[AM05] Rb4HICl2 (Cmmm, No. 65) (remark: doubtful: it includes the strain energy of another functional's geometry): mixing energy relative to Rb4HCl3 and Rb4HI3 in the Cmmm structure = 5.716 meV atom⁻¹
[r2SCAN+rVV10] Zr4NiRu (I422, No. 97): D(E) averaged from about 0.2 eV below to about 0.2 eV above EF = 1.204 states/eV per atom